Simulation summary

crystal; space group; method; result; observed
Cs₂HgNiCl₆; I4/mmm, tetragonal; DFT (r2SCAN); calculated smallest direct gap 0.87 eV; -
caesium chromium tribromide (CsCrBr₃); C2/c, monoclinic; r²SCAN+U; calculated smallest direct gap 1.42 eV; -
LaScOSe₂; Pnma, orthorhombic; hybrid DFT (HSE06); calculated smallest direct gap 1.83 eV; -
Tl3SrBr5; P212121; hybrid DFT (HSE06); calculated smallest direct gap 4.07 eV; -
zinc-blende CdTe; F-43m; hybrid DFT (HSE06); calculated smallest direct gap 1.55 eV; band gap 1.5 eV (bulk)
AgPbSF; Cmme, orthorhombic; hybrid DFT (HSE06); calculated smallest direct gap 2.13 eV; -
Ba₂PbTiO₆; Fm3̄m, cubic; r²SCANh; "calculated smallest direct gap 2.91 eV; density 7.43 g/cm^3; ΔE vs. competing phases 3 meV atom⁻¹"; -
PbAl(OH)2F3; P-1; hybrid DFT (HSE06); calculated smallest direct gap 6.13 eV; -
ordered KMg₀.₅Cd₀.₅F₃; P4/mmm, tetragonal; hybrid DFT (HSE06); calculated smallest direct gap 7.23 eV; -
silver hexachlororhenate(IV) (Ag₂ReCl₆); R3̄, rhombohedral; HSE06+D3; "calculated smallest direct gap 2.67 eV; density 5.03 g/cm^3"; -
Li₃ScF₆; P3̄c1, trigonal; PBE0; "calculated smallest direct gap 10.15 eV; density 2.79 g/cm^3; ΔE vs. competing phases 9 meV atom⁻¹"; -
beryllium carbonate (BeCO₃); P4₁22, tetragonal; DFT (r2SCAN); calculated smallest direct gap 6.86 eV; -